## InScO3 (Imma, no. 74)
MACE-MPA-0 (machine-learned potential) results
atomic volume: 13 A^3/atom